DFT results

- BiSe<sub>3</sub> (P4/mmm): PBE K<sub>0</sub> 56 GPa